amorphous LaAlO3, reaction Al-O + H2O → Al-OH + H-O of one molecule with one Al-O bond, at one 1.71 Å bond picked for a low transition state, with the attacked Al bonded to 4 O, and the leaving O to 1 Al and 2 La at angles of 128° and 130° to the bond; PBE0-D3(BJ) on r²SCAN+rVV10 geometries (remark: barely checked against measurements; a learned potential made the glass; other bonds change too; probably about 0.2 eV too low, to judge by coupled cluster on molecules; the search is unsure in glasses with a metal; the attacked bond doesn't fully break; includes a lasting rearrangement of the glass); relative TS energy ΔETS (w.r.t. the gas-phase reactant and guest-free glass): -0.10 eV
amorphous SiO2 slab terminated with OH at an areal density of 4.1 nm⁻², etch step (*O)2SiF2 + HCl(g) + NH3(g) → (*O)SiClF2 + *OH + NH3(g) (HCl breaking the Si-O back bond, with NH3 as the proton's relay; once the site has reacted with 1 HF), site: Si, initial bonds: F 1.57 Å, F 1.58 Å, O 1.60 Å, O 1.61 Å, bond broken: 1.61 Å, cell area: 1.45 nm²; HSE06-D3(BJ)//r²SCAN+rVV10 (remark: r2SCAN+rVV10 missed its lab check on barriers; a higher saddle may lie on the way; one patch of a glass that a learned potential made; one site of one small amorphous model; the saddle covers only a later part of the step; the surface is metastable, as it has a lower form); barrier height relative to the separated reactants: -0.64 eV
porous methylated silica glass (SiCOH) containing two CH3 groups per three Si (modeled by Si27C18O45H54), reaction Si-O + CH3OH → Si-OCH3 + H-O of one molecule with one Si-O bond, one representative site, d(Si–O) = 1.62 Å, ∠Si–O–Si = 150°, attacked Si bound to 3 O + 1 C, leaving O to 2 Si; r²SCAN+rVV10 (remark: barely checked against measurements; the glass is a bond-switching model; probably about 0.2 eV too low, to judge by coupled cluster on molecules); relative TS energy ΔETS (w.r.t. the gas-phase reactant and guest-free glass): 1.25 eV; barrier height from the molecule's lowest-energy configuration adjacent to the bond: 1.64 eV
amorphous ZrO2, reaction Zr-O + CH3OH → Zr-OCH3 + H-O of one molecule with one Zr-O bond, at one 2.02 Å bond picked for a low transition state, with the attacked Zr bonded to 6 O, and the leaving O to 3 Zr at angles of 130° and 132° to the bond; r²SCAN on r²SCAN+rVV10 geometries (remark: barely checked against measurements; a learned potential made the glass; other bonds change too; probably about 0.2 eV too low, to judge by coupled cluster on molecules; the search is unsure in glasses with a metal; the attacked bond doesn't fully break); relative TS energy ΔETS (w.r.t. the gas-phase reactant and guest-free glass): 1.59 eV; barrier height from the molecule's lowest-energy configuration adjacent to the bond: 0.73 eV
ZnSnO3 glass, reaction Zn-O + H2O → Zn-OH + H-O of one molecule with one Zn-O bond, mean value for 3 representative bonds; PBE0-D3(BJ) on r²SCAN+rVV10 geometries (remark: barely checked against measurements; a learned potential made the glass; probably about 0.2 eV too low, to judge by coupled cluster on molecules; the search is unsure in glasses with a metal; a higher saddle may lie on the way; at some sites the energy may include a settling of the glass; at some sites the H passes by way of another atom); relative TS energy ΔETS (w.r.t. the gas-phase reactant and guest-free glass): 1.40 eV
InGaZnO4 glass, reaction Zn-O + H2 → Zn-H + H-O of one molecule with one Zn-O bond, one representative bond, r = 1.99 Å, attacked atom Zn (neighbors O ×4), leaving atom O (neighbors Zn ×3, In ×1, angles to the bond 107°/108°/126°); r²SCAN on r²SCAN+rVV10 geometries (remark: barely checked against measurements; a learned potential made the glass; other bonds change too; probably about 0.2 eV too low, to judge by coupled cluster on molecules; the search is unsure in glasses with a metal; reducing the cations instead may be far more favourable); relative TS energy ΔETS (w.r.t. the gas-phase reactant and guest-free glass): 1.64 eV; barrier height from the molecule's lowest-energy configuration adjacent to the bond: 0.76 eV
GeS2 glass, reaction Ge-S + NH3 → Ge-NH2 + H-S of one molecule with one Ge-S bond, lowest identified by screening such bonds; r²SCAN+rVV10 (remark: barely checked against measurements; a learned potential made the glass; probably about 0.2 eV too low, to judge by coupled cluster on molecules; the attacked bond doesn't fully break); relative TS energy ΔETS (w.r.t. the gas-phase reactant and guest-free glass): -0.29 eV
hydrogenated amorphous silicon carbide (a-SiC:H, 42 at.% H, Si40C44H60 cell), reaction Si-Si + CH3OH → Si-OCH3 + H-Si of one molecule with one Si-Si bond, for one 2.38 Å bond taken as typical, between an attacked Si with 3 C and 1 Si nearest neighbours and a leaving Si with 3 C and 1 Si at 97°, 109° and 115° to the bond; rev-vdW-DF2 on r²SCAN+rVV10 geometries (remark: barely checked against measurements; the glass is a bond-switching model; other bonds change too; probably about 0.2 eV too low, to judge by coupled cluster on molecules); relative TS energy ΔETS (w.r.t. the gas-phase reactant and guest-free glass): 2.49 eV; barrier height from the molecule's lowest-energy configuration adjacent to the bond: 3.14 eV
carbon-doped oxide (SiCOH) with one CH3 per Si (amorphous Si22C22O33H66 model), reaction Si-CH3 + HBr → Si-Br + CH4 of one molecule with one Si-CH3 bond, for one 1.85 Å Si–C bond selected for low transition-state energy, attacked Si coordinated by 2 O and 2 C, leaving C by 3 H and 1 Si, at 111°, 111° and 113° to the breaking bond; PBE0-D3(BJ) on r²SCAN+rVV10 geometries (remark: barely checked against measurements; the glass is a bond-switching model; probably about 0.2 eV too low, to judge by coupled cluster on molecules); relative TS energy ΔETS (w.r.t. the gas-phase reactant and guest-free glass): 1.04 eV; barrier height from the molecule's lowest-energy configuration adjacent to the bond: 1.38 eV
GeO2 glass, reaction Ge-O + HCl → Ge-Cl + H-O of one molecule with one Ge-O bond, one bond chosen as representative, 1.74 Å long, coordination 4 O at the attacked Ge and 2 Ge at the leaving O, angle at that O 126°; r²SCAN on r²SCAN+rVV10 geometries (remark: barely checked against measurements; a learned potential made the glass; probably about 0.2 eV too low, to judge by coupled cluster on molecules; the highest of 2 saddles; the attacked bond doesn't fully break); relative TS energy ΔETS (w.r.t. the gas-phase reactant and guest-free glass): 0.95 eV; barrier height from the molecule's lowest-energy configuration adjacent to the bond: 0.87 eV
ZrSiO4 glass, reaction Si-O + H2 → Si-H + H-O of one molecule with one Si-O bond, lowest identified by screening such bonds; PBE0-D3(BJ) on r²SCAN+rVV10 geometries (remark: barely checked against measurements; a learned potential made the glass; probably about 0.2 eV too low, to judge by coupled cluster on molecules; the search is unsure in glasses with a metal; the attacked bond doesn't fully break); relative TS energy ΔETS (w.r.t. the gas-phase reactant and guest-free glass): 1.28 eV
a-SiOCN containing 11 at.% H (Si40O40N18C10H14 cell), reaction Si-C + CH3OH → Si-OCH3 + H-C of one molecule with one Si-C bond, for a single site chosen for its low-energy transition state, bond length 1.91 Å, the Si under attack bound to 1 O and 3 C and the departing C to 4 Si, Si–C–Si angles to the bond 106°, 107° and 122°; PBE0-D3(BJ) on r²SCAN+rVV10 geometries (remark: barely checked against measurements; the glass is a bond-switching model; probably about 0.2 eV too low, to judge by coupled cluster on molecules); relative TS energy ΔETS (w.r.t. the gas-phase reactant and guest-free glass): 1.19 eV; barrier height from the molecule's lowest-energy configuration adjacent to the bond: 1.77 eV
(0001)-oriented beta-Si3N4 with surface concentrations of 6.0 NH2/nm2 and 6.0 NH/nm2, reaction N-AlEt2* + NH3 + NH3 → N-AlEt(NH2)* + C2H6 + NH3 (co-reactant's ligand exchange; following N-H* + AlEt3 → N-AlEt2* + C2H6; the grafted Al is bonded to one N and two NH2 of the surface), in-plane supercell area of 1.50 nm²; rev-vdW-DF2//r²SCAN+rVV10 (remark: r2SCAN+rVV10 missed its lab check on barriers); ETS relative to the separated reactants: 0.01 eV; reverse activation energy relative to the adsorbed products: 1.15 eV
WO3 glass, reaction W-O + H2 → W-H + H-O of one molecule with one W-O bond, lowest identified by screening such bonds; rev-vdW-DF2 on r²SCAN+rVV10 geometries (remark: barely checked against measurements; a learned potential made the glass; its cells are open ones, with large voids; probably about 0.2 eV too low, to judge by coupled cluster on molecules; the search is unsure in glasses with a metal; reducing the cations instead may be far more favourable; may be too high, as the bonds picked for it gave no value; the attacked bond doesn't fully break); relative TS energy ΔETS (w.r.t. the gas-phase reactant and guest-free glass): 1.36 eV